Calculated properties

Compound	Case	Theory	Remark	Sole stable charge state within the InP band gap [e]
interstitial hydrogen near the interface of a HfO2 layer on In-terminated InP(001)	6.2 Å into the InP from interface 2, the lower cation-terminated (001) face of InP against HfO2, bonded to 1 P at charge +1, bonded to 1 In at charge -1	r²SCAN	one site in one model; shallow levels aren't counted; its depth differs with its charge	1